AlGa3Bi4S8 in P-1 was studied in DFT (PBEsol), where its ΔE_mix vs. C2/c AlBiS2 and C2/c GaBiS2 equals 1.417 meV/atom.